{"compound": "HfO2/SiO2 gate stack on Si(110)", "system": "O atom (bonded to 4 Hf at 2.11 to 2.66 Å; 2.2 Å from the defect's centre; 1.7 Å into the amorphous HfO2 from the SiO2/HfO2 interface nearest the channel's upper face) at an O vacancy (charge +2; 3.5 Å into the amorphous HfO2 from the SiO2/HfO2 interface nearest the channel's upper face) in a stack", "method": "PBEsol ΔSCF on HSE06 geometries", "remark": "atoms' shifts narrowly missed their lab check; one small model of the interface; includes a wider rearrangement of the stack; atoms move off their sites; the defect has rebonded away from its first site; a final state kept from drawing electrons into an empty level; includes this model's interface dipole", "O 1s XPS chemical shift from the mean line inside the amorphous SiO2 on the top face of the channel in the defect-free stack [eV]": -0.89, "ΔE_IS(O 1s) relative to the mean line in defect-free amorphous SiO2 on the channel's upper face [eV]": 0.32, "final-state ΔE_B of O 1s relative to the mean line in amorphous SiO2 on the channel's upper surface without the defect [eV]": -1.21}
{"compound": "gallium zinc oxide (amorphous, 5 Ga per 1 Zn)", "system": "O atom (of a hydroxyl; neighbours Ga at 1.92 Å (which has 5 O), Zn at 2.04 Å (5 O); H at 0.963 Å; 0.96 Å from the defect) at interstitial H (charge -1; as a hydroxyl; nearest metals Zn at 2.5 Å, Ga at 2.5 Å, Ga at 2.5 Å, Ga at 2.6 Å and Ga at 2.8 Å)", "method": "HSE06 ΔSCF on r2SCAN geometries", "remark": "a learned potential made the glass; metals trap two of the electrons; includes a lasting rearrangement of the glass; without the cell's charged background, about 0.2 eV higher per unit of positive charge", "O 1s core-level shift (CLS) from the mean O binding energy in the pristine film [eV]": 0.81}
{"compound": "β-Ga2O3", "system": "hydrogen–beryllium defect pair (H_i–Be_Ga), charge 0, on the Ga site with 4 O at 1.84 to 1.87 Å, atom: O with 1 Be at 1.69 Å and 3 Ga at 2.04 to 2.08 Å, 1.7 Å from the defect", "method": "r2SCAN ΔSCF", "remark": "such values missed their lab check", "O 1s core-level shift relative to the same site in the perfect crystal [eV]": -0.50, "O 1s BE shift referenced to the mean over O sites in the pristine host [eV]": -0.40, "initial-state O 1s binding-energy shift with respect to the corresponding site in the pristine crystal [eV]": -0.57, "final-state term of the O 1s CLS (referenced to the equivalent site in the defect-free bulk) [eV]": 0.07}
{"compound": "amorphous Al2O3 film on a β-Ga2O3(-201) substrate", "system": "O atom (bonded to 3 Al at 1.80 to 1.88 Å; 2.5 Å from the defect's centre; 1.9 Å into the amorphous Al2O3 from the interface) at an O vacancy (charge 0; 1.0 Å into the amorphous Al2O3 from the interface) in a stack", "method": "PBEsol ΔSCF on HSE06 geometries", "remark": "atoms' shifts narrowly missed their lab check; one small model of the interface; the glass has partly ordered", "change in the same atom's O 1s binding energy on introducing the defect [eV]": 0.07, "O 1s initial-state shift referenced to the same atom without the defect [eV]": 0.33, "final-state (screening) contribution to the O 1s binding energy shift relative to the same atom in the defect-free structure [eV]": -0.26}
{"compound": "HfZrO4", "space_group": "Pc", "system": "Mg on Hf's site next to Ti on Hf's site, polar orthorhombic phase, Hf and Zr in alternate (001) planes, charge -2, atom: O with 1 Ti at 1.80 Å, 1 Zr at 2.21 Å and 1 Mg at 2.30 Å, 1.8 Å from the defect", "method": "HSE06 ΔSCF on r2SCAN geometries", "remark": "such values missed their lab check", "O 1s core-level shift relative to the same site in the perfect crystal [eV]": -0.42, "O 1s BE shift referenced to the mean over O sites in the pristine host [eV]": -0.67}
{"compound": "bare hexagonal La2O3(0001)", "system": "surface O atom (bonded to 4 La; 0.8 Å below the adsorbate-free surface's top heavy atom) beside reacted HF (split into F (on La) and H (on O)), coverage 0.83 per nm²", "method": "PBEsol ΔSCF on r2SCAN+rVV10 geometries", "remark": "its lab check passed, but had no case like this; the substrate's O line converged slowly; other products may be lower; a little less sure, as it converged slowly", "ΔE_B(O 1s) relative to the substrate line [eV]": -0.03}
{"compound": "amorphous Al2O3 on amorphous InGaZn4O7", "system": "added O atom (bonded to 2 Al at 1.75 to 1.83 Å and 1 In at 2.29 Å; 1.4 Å into the amorphous Al2O3 from the interface) at interstitial O (charge 0; 1.4 Å into the amorphous Al2O3 from the interface) in a stack", "method": "r2SCAN ΔSCF on HSE06 geometries", "remark": "atoms' shifts narrowly missed their lab check; one small model of the interface; includes a wider rearrangement of the stack; atoms move off their sites", "O 1s core-level shift with respect to the mean binding energy in the interior of a-Al2O3 without the defect [eV]": -0.23}
{"compound": "amorphous In-Zn oxide (In:Zn = 1:5)", "system": "O atom (neighbours Zn at 1.94 Å (which has 4 O), Zn at 1.96 Å (4 O), Zn at 1.96 Å (4 O), Zn at 2.03 Å (5 O)), defect-free, quenched sample 5", "method": "LAK ΔSCF on r2SCAN geometries", "remark": "not checked against measurements; a learned potential made the glass", "O 1s core-level shift (CLS) from the mean O binding energy in the pristine film [eV]": 0.19}